Computed values

| Compound | Space group | Functional | Result |
|---|---|---|---|
| Sr2Pt4As3 | I-4m2 | r²SCAN | electrons per atom (filled shells, Pt 5d) 9.1; band centre from the Fermi level (filled shells, Pt 5d) -3.22 eV; electrons per atom (filled shells, As 4s) 1.7; band centre from the Fermi level (filled shells, As 4s) -11.86 eV; electrons per atom (filled shells, As 4p) 3.8; band centre from the Fermi level (filled shells, As 4p) -4.20 eV |
| Ti₅Ge₂Sb | I4/mcm | r²SCAN | electrons per atom (filled shells, Ti 3d) 3.0; band centre from the Fermi level (filled shells, Ti 3d) -1.33 eV; electrons per atom (filled shells, Ge 4s) 1.4; band centre from the Fermi level (filled shells, Ge 4s) -9.06 eV; electrons per atom (filled shells, Ge 4p) 3.2; band centre from the Fermi level (filled shells, Ge 4p) -3.09 eV |
| AlLa₂Se | Cmcm | r²SCAN+rVV10 | electrons per atom (filled shells, Se 4p) 4.5; band centre from the Fermi level (filled shells, Se 4p) -4.21 eV |
| GaCuPt₆ | P4/mmm | r²SCAN | electrons per atom (filled shells, Pt 5d) 9.0; band centre from the Fermi level (filled shells, Pt 5d) -3.47 eV; electrons per atom (filled shells, Cu 3d) 9.7; band centre from the Fermi level (filled shells, Cu 3d) -2.31 eV; electrons per atom (filled shells, Ga 4s) 1.2; band centre from the Fermi level (filled shells, Ga 4s) -7.48 eV |
| CoTa3S6 | P6322 | r²SCAN | electrons per atom (filled shells, Co 3d) 7.6; band centre from the Fermi level (filled shells, Co 3d) -2.36 eV; electrons per atom (filled shells, Ta 5d) 4.0; electrons per atom (filled shells, S 3p) 4.5; band centre from the Fermi level (filled shells, S 3p) -4.13 eV |
| Ni3Pd5 | Cmmm | r²SCAN | electrons per atom (filled shells, Ni 3d) 8.7; band centre from the Fermi level (filled shells, Ni 3d) -1.99 eV; electrons per atom (filled shells, Pd 4d) 9.3; band centre from the Fermi level (filled shells, Pd 4d) -3.05 eV |
| Mo2NiB2 | Immm | r²SCAN | electrons per atom (filled shells, Mo 4d) 5.1; band centre from the Fermi level (filled shells, Mo 4d) -3.52 eV; electrons per atom (filled shells, Ni 3d) 8.7; band centre from the Fermi level (filled shells, Ni 3d) -2.89 eV; electrons per atom (filled shells, B 2p) 2.6; band centre from the Fermi level (filled shells, B 2p) -4.85 eV |
| Ag₁₁Ba₃ | Immm | r²SCAN | electrons per atom (filled shells, Ba 5p) 6.0; band centre from the Fermi level (filled shells, Ba 5p) -13.89 eV; electrons per atom (filled shells, Ag 4d) 9.9; band centre from the Fermi level (filled shells, Ag 4d) -4.74 eV |
| AlAg₅La₆ | Cmmm | r²SCAN | electrons per atom (filled shells, La 5d) 2.2; band centre from the Fermi level (filled shells, La 5d) -1.76 eV; electrons per atom (filled shells, La 4f) 0.1; band centre from the Fermi level (filled shells, La 4f) -1.41 eV; electrons per atom (filled shells, Ag 4d) 9.7; band centre from the Fermi level (filled shells, Ag 4d) -5.07 eV |
| Sc2Hf2Zr5 | C2/m | r²SCAN | electrons per atom (filled shells, Sc 3d) 1.8; band centre from the Fermi level (filled shells, Sc 3d) -1.14 eV; electrons per atom (filled shells, Hf 5d) 3.0; band centre from the Fermi level (filled shells, Hf 5d) -1.50 eV; electrons per atom (filled shells, Zr 4d) 3.2; band centre from the Fermi level (filled shells, Zr 4d) -1.29 eV |
| Ta₂Te₄O₁₃ | P-1 | r²SCAN | electrons per atom (filled shells, O 2p) 5.0; band centre from the valence band top (filled shells, O 2p) -2.85 eV |
| Ni₂Y₅As | I4/mcm | r²SCAN | electrons per atom (filled shells, As 4p) 4.0; band centre from the Fermi level (filled shells, As 4p) -3.26 eV |